Task: estimate the GGA-PBEsol result for Fe<sub>2</sub>Pt<sub>2</sub>Al (No. 12).
Answer: compression modulus 204 GPa

Task: estimate the SCAN+rVV10 result for NbVRuC (No. 187).
Answer: D(E) averaged from about 0.2 eV below to about 0.2 eV above E<sub>F</sub> 0.647 states/eV per atom

Task: estimate the GGA-PBEsol result for V<sub>2</sub>TiMoSi<sub>4</sub> (No. 25).
Answer: D(E) averaged from about 0.2 eV below to about 0.2 eV above E<sub>F</sub> 0.646 states/eV per atom, shear modulus (VRH average) 41.36 GPa, Hill Young's modulus E<sub>H</sub> 115.2 GPa, polycrystalline Poisson's ratio ν (Hill average) 0.393, v<sub>L</sub> (polycrystal) 6.558 km s⁻¹ and polycrystalline shear wave velocity 2.758 km s⁻¹

Q: What does HSE06 give for Ba<sub>2</sub>STe (No. 123)?
A: The average volume per atom is 39 A^3/atom.

Task: estimate the HSE12 result for Ba3Ti2S7 (I4/mmm) (on the lattice of Ba3Hf2S7).
Answer: calculated lowest direct band-gap energy E<sub>dir</sub> 1.224 eV

Task: estimate the GGA-PBEsol result for Li10N3Br (P-6m2) (+2% biaxial strain in the (0001) plane).
Answer: E(ε) − E(0) 3.073 meV atom⁻¹ and average in-plane normal stress (+ tensile, − compressive) 2.223 GPa

Q: What does r2SCAN0 give for black orthorhombic caesium lead triiodide (under uniaxial strain of -2.4% in the [100] direction)?
A: The calculated VBM–CBM gap is 4.1 eV.

Q: What does HSE06 give for ZrWAlC (P-3m1)?
A: The calculated VBM–CBM gap is 0.0 eV.

Q: What does MS-PBEl give for LaTaAs (No. 129)?
A: The formation energy per atom is -0.8 eV per atom.

Task: estimate the rev-vdW-DF2 result for Au<sub>3</sub>Cu<sub>2</sub> (No. 71).
Answer: D(E) averaged from about 0.2 eV below to about 0.2 eV above E<sub>F</sub> 0.272 states/eV per atom

Task: estimate the HSE06 result for KNaSr<sub>2</sub>Br<sub>6</sub> (No. 146).
Answer: unit cell dimension a 7.849 Å, cell parameter along the c axis 20.85 Å, theoretical density 3.209 g/cm³ and ⟨d<sub>NN</sub>⟩ 3.056 Å

Q: What does HISS give for La<sub>3</sub>Y<sub>3</sub>Bi<sub>3</sub>Te<sub>2</sub>Se (No. 8)?
A: The calculated VBM–CBM gap is 0.0 eV.

Task: estimate the r²SCAN result for MgCo<sub>2</sub>B<sub>2</sub> (No. 139).
Answer: formation energy per atom -0.2 eV per atom

Task: estimate the GGA-PBEsol result for MgZn<sub>3</sub>O<sub>4</sub> (No. 115) (with the lattice vectors of CdZn<sub>3</sub>O<sub>4</sub>) (remark: without LO-TO splitting).
Answer: ω<sub>max</sub>(Γ) 545 1/cm

Task: estimate the r²SCAN result for TiVSi<sub>2</sub>C<sub>4</sub> (No. 6).
Answer: D(E) averaged from about 0.4 eV below to about 0.4 eV above E<sub>F</sub> 0.408 states/eV per atom, highest phonon frequency at q = 0 for the cell used in the calculation 785.3 1/cm and enthalpy of mixing ΔH<sub>mix</sub> from the Pmm2 end members TiSi<sub>3</sub>C<sub>4</sub> and TiV<sub>3</sub>C<sub>4</sub> 83.18 meV atom⁻¹

Task: estimate the r²SCAN result for Zn2STe (P3m1) (+3% uniaxial strain along [11-20], other dimensions held) (remark: without LO-TO splitting).
Answer: ω<sub>max</sub>(Γ) 319 1/cm

Task: estimate the rVV10+SOC result for RaMgPH (No. 156) (+1% biaxial strain parallel to (0001), zero out-of-plane strain) (remark: without LO-TO splitting).
Answer: ω<sub>max</sub>(Γ) 1002 1/cm

Task: estimate the GGA-PBEsol result for LaScGa<sub>2</sub> (No. 225).
Answer: θ<sub>D</sub> from the mean sound velocity 301.6 K

Task: estimate the HISS result for Gd<sub>3</sub>Sc<sub>3</sub>TeO<sub>12</sub> (No. 146).
Answer: m<sub>e</sub>* 0.82 mₑ

Task: estimate the r2SCAN+SOC result for CaLa2Ir (R3m) (at 6 GPa).
Answer: D(E) averaged from about 0.2 eV below to about 0.2 eV above E<sub>F</sub> 1.087 states/eV per atom and average Fermi velocity 2.705 10⁵ m/s

Task: estimate the MACE-MPA-0+D3(BJ) (machine-learned potential) result for SnZr<sub>2</sub>Se<sub>3</sub>S<sub>3</sub> (No. 1).
Answer: lowest optical-branch frequency at the BZ center (negative for an imaginary mode) 52.90 1/cm

Q: What does GGA-PBEsol give for Al3P2Sb (Cm)?
A: The lowest optical-branch frequency at the BZ center (negative for an imaginary mode) is 51.58 1/cm.

Task: estimate the r²SCAN result for MnCo2Al3 (P4/mmm) (remark: doubtful).
Answer: D(E) averaged from about 0.2 eV below to about 0.2 eV above E<sub>F</sub> 0.392 states/eV per atom, degree of spin polarisation around E<sub>F</sub> -27.47 %, shear modulus (VRH average) 102.5 GPa, Hill Young's modulus E<sub>H</sub> 241.4 GPa, elastic tensor component C<sub>11</sub> 204.9 GPa and elastic tensor component C<sub>12</sub> 82.07 GPa

Task: estimate the GGA-PBEsol result for Mg<sub>3</sub>Ir<sub>2</sub>Ag (No. 123).
Answer: average volume per atom 16 A^3/atom